{"formula": "amorphous HfO2 with 6.7 OH/nm²", "case": "reaction OH* + triazole → C2H2N3* + H2O (triazole = 1,2,4-triazole), 1.19 nm² cell, gas at 10 Pa", "xc": "transition-state theory on rev-vdW-DF2//r²SCAN+rVV10", "remark": "this method missed its lab check on sticking probabilities; a lower path may exist; one patch of a glass that a learned potential made", "Arrhenius activation energy of the reaction from the adsorbed state (250 °C) [eV]": 0.54, "log10 of the rate constant of the reaction from the adsorbed state in s⁻¹ (250 °C)": 7.6, "log10 of the reaction probability per collision (250 °C)": -0.3}
{"formula": "α-cristobalite SiO2(101) with 4.9 Si-CH3 per nm²", "case": "recoil ejection of O from the surface, kick along the outward normal to the O atom, which has 2 O-Si bonds to the surface and lies 2.45 Å below the highest atom, 1.63 nm² cell at 0 K, one trajectory after a recoil of 11.92 eV", "xc": "r²SCAN molecular dynamics", "rise of the O (at 78.77 fs) [Å]": 3.52, "rise of the O (at 102.56 fs) [Å]": 4.01, "rise of the O (at 127.67 fs) [Å]": 4.53, "rise of the O (at 151.67 fs) [Å]": 5.00}
{"formula": "bare W(110)", "case": "reaction [C4H10O3P]H* + Ru(EtCp)2 → [C4H10O3P]Ru(EtCp)* + EtCpH (Ru(EtCp)2 = bis(ethylcyclopentadienyl)ruthenium) at a full inhibitor layer of butylphosphonic acid (bound by BuPO3H2 → PC4H10O3* + ½ H2; 5.4 per nm²), 1.48 nm² cell, gas at 10 Pa", "xc": "transition-state theory on optB88-vdW//r²SCAN+rVV10", "remark": "not checked against measurements; from a constrained structure, not a true saddle; the final products' energy is unknown; with estimated vibrations", "log10 of the net rate per site in s⁻¹, ignoring competing reactions (150 °C)": -75.1, "log10 of the net rate per site in s⁻¹, ignoring competing reactions (250 °C)": -61.1, "log10 of the net rate per site in s⁻¹, ignoring competing reactions (350 °C)": -51.6}
{"formula": "germanium-I", "case": "N(Ge)-Si(Ge) complex, net spin 0 μB at charge +1 and 1 μB at charge 0", "xc": "HISS", "remark": "such values missed their lab check", "relaxation energy (charge +1, from the geometry of charge 0) [eV]": 0.31, "Huang Rhys factor (charge +1, from the geometry of charge 0)": 16, "effective phonon energy (charge +1, along the +1/0 configuration coordinate) [meV]": 19, "relaxation energy (charge 0, from the geometry of charge +1) [eV]": 0.45, "Huang Rhys factor (charge 0, from the geometry of charge +1)": 31, "effective phonon energy (charge 0, along the +1/0 configuration coordinate) [meV]": 14}
{"formula": "Mo vacancy near the interface of h-BN on monolayer MoS2", "case": "3.1 Å into the monolayer MoS2 from interface 2, at a site bonded to 6 S", "xc": "r²SCAN+rVV10", "remark": "one site in one model; shallow levels aren't counted; the carrier is trapped on other atoms nearby; a broken-symmetry spin state", "stable charge with the Fermi level at the VBM of monolayer MoS2 [e]": 1, "stable charge with the Fermi level at the CBM of monolayer MoS2 [e]": -2}
{"formula": "amorphous indium gallium zinc oxide with an atomic ratio of In:Ga:Zn = 1:1:4", "case": "O atom (bonded to 1 In, 1 Ga and 1 Zn; to 1 In, 1 Ga and 2 Zn without the defect; 2.37 Å from the defect) at an O vacancy (charge +2; the missing O was bonded to 2 In and 2 Zn; nearest metals Zn at 2.4 Å, In at 2.4 Å, In at 2.4 Å, Zn at 2.9 Å and Zn at 3.4 Å)", "xc": "HSE06 on r²SCAN geometries", "remark": "such values missed their lab check; a learned potential made the glass", "quadrupole coupling C_Q of ¹⁷O [MHz]": 5.30}
{"formula": "rutile TiO2 supercell (12 formula units) containing 1 oxygen vacancy and 1 Ba substituting for Ti", "case": "lowest arrangement found, stress-free, space group P1, the ideal rutile cell's axes a ≤ b", "xc": "r²SCAN+rVV10", "remark": "not checked against measurements; the rutile cell is probably only metastable; the rutile cell is partly reconstructed; the rutile cell can't hold a distortion that may lower it; undoped rutile TiO2 comes out much too soft; includes local shifts around the defects", "mean polar displacement of Ti along a [Å]": 0.021, "mean polar displacement of Ti along b [Å]": 0.015, "mean polar displacement of Ti along c [Å]": 0.049}
{"formula": "interstitial H in amorphous In-Ga oxide (In:Ga = 2:1)", "case": "180-atom sample no. 6, Fermi level at the conduction band minimum, against ½H2", "xc": "HSE06", "remark": "a learned potential made the glass; not checked against measurements", "formation energy at the most stable site (charge +1) [eV]": -1.26, "formation energy at the most stable site (charge -1, counting only the hydride at -1) [eV]": 0.82, "formation energy at the most stable site (charge -1, as a hydroxyl beside two trapped electrons) [eV]": -0.21}
{"formula": "Si_In with added H near the a-Al2O3/a-In3GaZn2O8 interface", "case": "2.3 Å into the amorphous In3GaZn2O8 from interface 1", "xc": "HISS", "remark": "one site in one model; shallow levels aren't counted; includes a wider rearrangement of the stack", "stable charge across the gap of amorphous In3GaZn2O8 [e]": 2}
{"formula": "amorphous indium gallium zinc oxide with an atomic ratio of In:Ga:Zn = 2:2:1", "case": "O atom (neighbours In at 2.08 Å (which has 5 O), In at 2.08 Å (6 O), In at 2.11 Å (5 O); 2.6 Å from the defect) at interstitial H (charge -1; as H on metal; nearest metals In at 1.9 Å, In at 2.0 Å, Ga at 2.6 Å, Ga at 3.1 Å and In at 3.1 Å)", "xc": "r2SCAN", "remark": "not checked against measurements; a learned potential made the glass; usually not the lowest form at this charge; without the cell's charged background, about 0.2 eV higher per unit of positive charge; with the core hole its sign may differ", "initial-state O 1s binding-energy shift (relative to its element's mean in the defect-free film) [eV]": -0.34, "initial-state O 1s binding-energy shift (relative to the same atom without the defect) [eV]": -0.48}
{"formula": "fluorinated α-Al2O3 (0001) surface with an F coverage of 15.3 nm⁻²", "case": "ligand transfer F* + BCl3 → Cl* + BFCl2, which hands Cl to a top Al atom (originally bonded to 3 O and 3 F), 1.37 nm² cell", "xc": "HSE06-D3(BJ)//r²SCAN+rVV10", "remark": "not checked against measurements", "adsorption energy before reaction (negative if bound) [eV]": -0.38, "reaction energy (from the separated reactants to the separated products, in the surface's lowest form found) [eV]": 0.41}
{"formula": "orthorhombic Sr3In4Pb", "sg": "Cmcm", "case": "r2SCAN structure, axes a < b < c", "xc": "r²SCAN + SOC", "mean Fermi velocity [×10⁵ m/s]": 4.75}
{"formula": "chlorine transfer from adsorbed bis(cyclopentadienyl)scandium chloride to adsorbed Al(CH3)3 giving surface-bound ScCp2 and Al(CH3)3Cl on Al3Sc(111) terminated by aluminum and scandium", "xc": "harmonic transition-state theory on r²SCAN+rVV10//rev-vdW-DF2", "remark": "the same calculation in rev-vdW-DF2 missed its lab check on barriers; an adsorbate has partly split; a lower path, on which other bonds change too, may exist; only an estimate, as no saddle converged", "log10 of the backward rate constant in s⁻¹ (300 °C, per site at unit coverages)": 10.0}
{"formula": "an isolated pair of neutral As and Hg atoms", "case": "lowest electronic state found, spin-unrestricted", "xc": "scalar-relativistic r²SCAN", "net number of unpaired spins (0.4 Å apart)": 1, "net number of unpaired spins (0.45 Å apart)": 1, "net number of unpaired spins (0.5 Å apart)": 1, "net number of unpaired spins (0.6 Å apart)": 1, "net number of unpaired spins (0.7 Å apart)": 1, "net number of unpaired spins (0.8 Å apart)": 1}
{"formula": "fifth transition state in the aqueous cleavage of the Si-N bond of Si(NH2)F2-NHSiH3 (a cluster model of silicon nitride) by H3PO4", "case": "3 further explicit waters, etchant at 1 mol/L, associative path; at this point: Si-N breaks", "xc": "ωB97M-V/SMD//B3LYP-D4", "Si-N Wiberg bond order (bond to the leaving group)": 0.06, "intrinsic atomic orbital charge on the central Si [e]": 1.96, "intrinsic atomic orbital charge on the leaving N [e]": -1.02}
{"formula": "PdBr + Br channel of gas-phase PdBr2 dissociation", "xc": "B2GP-PLYP-D3(BJ)//ωB97X-D3(BJ)", "remark": "not checked against measurements", "bond dissociation energy at 0 K [eV]": 1.97}